amorphous SiO2 with 4.1 OH per nm², reaction O-[C3H9Si]* + HfI4 → O-HfI3* + [C3H9Si]I at a full inhibitor layer of (dimethylamino)trimethylsilane (bound by SiMe3(NMe2) + H* → SiC3H9* + C2H7N; 2.8 per nm²), 1.45 nm² cell, gas at 10 Pa / transition-state theory on rev-vdW-DF2//r2SCAN+rVV10 (remark: not checked against measurements; one patch of a glass that a learned potential made; the slab has a lower form; with estimated vibrations) / log10 of the net rate per site in s⁻¹, ignoring competing reactions (150 °C) -22.1 / log10 of the net rate per site in s⁻¹, ignoring competing reactions (250 °C) -18.1 / log10 of the net rate per site in s⁻¹, ignoring competing reactions (350 °C) -15.4